Computed values

CoCp(CO)2 adsorbed on Co/Si-terminated CoSi(100) was studied in detailed balance with unit sticking on optB88-vdW//rev-vdW-DF2 (remark: the same calculation in rev-vdW-DF2 missed its lab check on binding energies), where its log10 of the desorption rate constant in s⁻¹ (200 °C) equals -5.3, its log10 of the desorption rate constant in s⁻¹ (300 °C) equals -1.2 and its log10 of the desorption rate constant in s⁻¹ (400 °C) equals 1.6. Within r2SCAN+rVV10//rev-vdW-DF2, the reaction Mo(CH2CHCH2)Cp(CO)2* → Mo(CH2CHCH2)Cp(CO)* + CO* on Mo(110) precovered with 1.7 (Cp) per nm² (1.75 nm² of surface per periodic cell) (remark: the same calculation in rev-vdW-DF2 missed its lab check on clean surfaces' barriers; an adsorbed state may be short-lived) is found to have an activation barrier from the adsorbed reactant of 0.34 eV.